{"compound": "Au (single atom) / free-standing pristine 1L GaSe", "system": "relaxed adsorption geometry", "method": "r2SCAN+rVV10", "Bader charge on the Au atom [e]": -0.09, "Hirshfeld-partitioned spin magnetization on Au [μ_B]": 0.56, "total spin moment of the cell [μ_B]": 1, "closest Au–Se distance [Å]": 2.84}